First-principles data

With N12, we obtain for a cobalt-on-palladium substitution (CoPd) (6-fold site) in Pd2TlSe3 (space group P-3m1) (1/12 substitution) (remark: doubtful) a calculated gap between filled and empty levels of 0.000 eV.